Compound & Case & Theory & Log10 of the forward rate constant in s⁻¹ (200 °C) & Log10 of the forward rate constant in s⁻¹ (300 °C) & Log10 of the forward rate constant in s⁻¹ (400 °C) & Log10 of the backward rate constant in s⁻¹ (300 °C, per site at unit coverages) \\
\hline
O$_2$ dissociation (O$_2$* → 2 O*) on Ir(111) with 2.9 preadsorbed PF$_3$ per nm² & slab area 1.03 × 10⁻¹⁴ cm² per cell & harmonic transition-state theory on RPBE//rev-vdW-DF2 & 11.6 & 11.9 & 12.1 & -5.5 \\